GGA-PBEsol gives ReTcB4 (C2/m) ((001) biaxial strain, ε = +1.5%) a distance from Re to its farthest first-shell neighbor of 2.277 Å and a lattice strain Δd/d_0 of the (001) planes of -0.711 %.

PBE+D3(BJ) predicts that Re3S4Cl (P-1) ((001) biaxial strain, ε = -3%) has a distance from Re to its farthest first-shell neighbor of 2.664 Å and a lattice strain Δd/d_0 of the (001) planes of 2.551 %.

GGA-PBEsol gives Re2RuPtSi2 (Pmn21) a distance from Re to its farthest first-shell neighbor of 2.586 Å.

GGA-PBE predicts that Re3B (Cmcm) (+2% uniaxial strain along [010]) has a distance from Re to its farthest first-shell neighbor of 2.262 Å and a mean ε_trans of -0.641 %.

r²SCAN+D3(BJ) gives Mo3ReS8 (Pmm2) a distance from Re to its farthest first-shell neighbor of 2.401 Å.